uncovered Co(0001) surface, reaction TaCl5 → TaCl4* + Cl* (dissociative adsorption), 0.84 nm² surface cell by r2SCAN+rVV10 -> difference in zero-point energy between the transition state and the adsorbed state -0.01 eV, ΔZPE of the transition state relative to the separated reactants 0.00 eV, ZPE correction to the adsorption energy of the unreacted adsorbed state 0.01 eV, change in zero-point energy from the separated reactants to the product 0.01 eV